Computed values

| Compound | Space group | Case | Theory | Remark | Result |
|---|---|---|---|---|---|
| ScHf3Al8 | P3m1 | neutral vacancy on the aluminum sublattice (V_Al) (site 2 of 4), 36 atoms/cell | TM | - | density of states within about 0.4 eV of the Fermi energy 0.528 states/eV per atom |
| ZrAlMoN3 | I4mm | (110) surface, 8.6 Å film | LDA | doubtful: it includes the strain energy of another functional's geometry | surface energy σ 1.45 J m⁻² |
| Ru2Ir3Co2 | C2/m | - | PBEsol+DMFT | - | max. long-lived d moment (PM state) 0.550 μ_B; maximum short-time (τ = 0) d-shell moment 1.604 μ_B; mass enhancement m*/m 1.483 |
| Ba3Lu2O6 (101) surface | I4/mmm | 4.2 Å thick film | HSE06 | - | electron affinity 1.26 eV |
| CaWO4 | I41/a | - | rev-vdW-DF2 | - | calculated max. energy gap near E_F 4.261 eV; calculated gap between the highest occupied and lowest unoccupied levels 4.261 eV |
| In5Ga3As4Sb4 | P1 | neutral Ga-on-In antisite (site 2 of 5), 32-atom cell, from the pure elements | SevenNet-l3i5+D3(BJ) (machine-learned potential) | - | E_f -0.17 eV |
| Pt6PdSn | P4/mmm | - | r²SCAN+SOC | - | density of states within about 0.4 eV of the Fermi energy 0.924 states/eV per atom |
| MgTiSiO5 | P1 | bismuth replacing magnesium (Bi_Mg) (site 2 of 2), 1 of 4 replaced | r²SCAN | - | cell spin magnetic moment 1 μ_B; largest atomic spin magnetic moment 0.387 μ_B |
| Hf2AgCu | P4mm | neutral B interstitial, 32-atom cell | r²SCAN | - | density of states within about 0.4 eV of the Fermi energy 0.443 states/eV per atom |
| Fe3In (10-10) surface | P6_3/mmc | 9.3 Å thick film | PBEsol | - | density of states within about 0.2 eV of the Fermi energy 0.839 states/eV per atom; spin polarization near the Fermi level -34.92 %; largest atomic spin magnetic moment 2.420 μ_B |
| ZrTaC | - | film, in (110) orientation,, thickness t ≈ 9 Å (ordered-cell indices), Ge substitution at the outermost C sites | HSE06 | - | workfunction 3.85 eV |
| GdPd2Si | Pnma | - | HSE06 | doubtful: it includes the strain energy of another functional's geometry | formation enthalpy -1.08 eV atom⁻¹ |
| MgMnVP2O8F2 | P-1 | - | CAM-B3LYP | doubtful | calculated max. energy gap near E_F 3.949 eV |
| GeSnSTe | Cm | - | PBEsol | doubtful: the gap is so narrow that the bands may be inverted | m_e* 0.11 m_e |
| Y3Fe2B2N3 | I4/mmm | neutral vacancy on the boron sublattice (V_B), 50 atoms/cell | HSE06 | - | density of states within about 0.4 eV of the Fermi energy 0.180 states/eV per atom; spin polarization near the Fermi level -5.06 %; cell spin magnetic moment 20.42 μ_B; largest atomic spin magnetic moment 2.629 μ_B |
| Zr2Ti2CrN5 | R3m | neutral vacancy on the nitrogen sublattice (V_N) (next to 6 Ti), supercell size: 40 atoms, reference: pure elements | r²SCAN | - | E_f 3.17 eV |